{"formula": "H interstitial near the 4H-SiC(112̄0)/nitrided SiO₂ interface", "case": "in 4H-SiC at 3.7 Å from interface 1, charge-dependent bonding: 1 C + 1 Si (+1), 3 Si (-1)", "xc": "HISS", "remark": "one site in one model; shallow levels aren't counted", "stable charge with the Fermi level at the VBM of 4H-SiC [e]": 1, "stable charge with the Fermi level at the CBM of 4H-SiC [e]": -1}